formula  space group  method  E$_{f}$ [eV atom⁻¹]  observed
ZrSn$_{2}$O$_{6}$  P$\bar{3}$1m, no. 162  PBEsol  -2.24  -
NaO$_{3}$  P2$_{1}$, no. 4  r²SCAN  -0.51  -
WN  P63mc  r2SCAN+SOC  -0.23  WN (phase not stated): formation enthalpy -24 kJ/mol, or -0.124 eV/atom
Ti6GaAs2  P-62m  LDA  -0.77  -
YAlHfN$_{2}$  C2/m, no. 12  BEEF-vdW  -1.16  -
Al$_{2}$S$_{2}$Se  Imm2, no. 44  r²SCAN  -1.16  -
Na$_{2}$SnTeO$_{6}$  R3, no. 146  RPA@r2SCAN  -1.74  -
PdAu$_{2}$In  F$\bar{4}$3m, no. 216  PBEsol  -0.26  -
Y$_{4}$GaSi$_{3}$  Cm, no. 8  MS1  -0.80  -
KNa$_{4}$CuO$_{2}$Se  P4/mmm, no. 123  MACE-MPA-0+D3(BJ) (machine-learned potential)  -1.20  -
Ca$_{3}$NP  P6$_{3}$/mmc, no. 194  MACE-MPA-0 (machine-learned potential)  -0.87  -
TiRh$_{2}$Cu  P4/mmm, no. 123  PBEsol  -0.55  -
Cs2TeBr4I2  I4/mmm  SOGGA11  -0.97  -
SrLaFe$_{2}$O$_{6}$  Fm$\bar{3}$m, no. 225  PBEsol  -2.32  -
Ba3Hf3Sb5P  Cm  SevenNet-l3i5 (machine-learned potential)  -0.82  -
Ga$_{4}$AlN$_{2}$As$_{3}$  R3m, no. 160  PET-MAD-S 1.6 (machine-learned potential)  -0.25  -